Calculated properties

Within MACE-MPA-0+D3(BJ) (machine-learned potential), C16H10HgN4S4 (C2) is found to have a formation energy of -0.02 eV per atom.

Ti3C2Si MAX phase ((10-10) plane strained biaxially by +3%, remaining dimensions unchanged) was studied in r2SCAN, where its DOS within ~0.4 eV of EF equals 0.323 states/eV per atom, its elastic strain energy equals 30.05 meV atom⁻¹ and its mean in-plane stress (negative in compression) equals 12.37 GPa.

Within HSE12s, Ca8Co (Fm-3m) ([110] axis strained uniaxially by -0.75%) is found to have a calculated energy band gap of 0.00 eV.

Within PET-MAD-S 1.6 (machine-learned potential), CaTl2Bi2 (Cmcm) (remark: doubtful: it relaxed to a cell whose proportions differ from the given one's by over 8%) is found to have a volume of 31.4 Å³/atom.

Within r2SCAN+rVV10, CaCoAs2 (P4/nmm) (P = 6 GPa) is found to have a volume of 17.3 Å³/atom.

Within evGW@r2SCAN, TlRbLa2O4 (P-6m2) is found to have a calculated minimum direct band gap of 3.732 eV.

CrMnCo4Al2 (P4/mmm) was studied in PBEsol+DMFT, where its max. long-lived d moment (PM state) equals 3.293 Bohr magnetons and its largest instantaneous d-shell moment m_inst equals 3.503 Bohr magnetons.

MnPtCu2 (I4/mmm) (parallel (FM) spin order) was studied in r2SCAN-L, where its calculated energy band gap equals 0.00 eV.

Within r2SCAN0+SOC, La2Mo4O15 (P21/c) is found to have a calculated minimum direct band gap of 5.733 eV.

TiAuNiGa (F-43m) was studied in vdW-DF3-opt1 (remark: without LO-TO splitting), where its top zone-centre optical mode equals 205 cm^-1.

TiSeO (P3_1) (at the lattice parameters of GeSeO) was studied in r2SCAN, where its hole effective mass (harmonic mean over directions) equals 1.055 m₀, its C11 equals 4.61 GPa, its C12 equals 4.73 GPa, its C13 equals -1.01 GPa and its C33 equals 47.35 GPa.

C5H12Cl2N2Pd (P2_12_12_1) (P = 4.5 GPa) was studied in r2SCAN+rVV10, where its ΔV/V0 equals -15.20 %.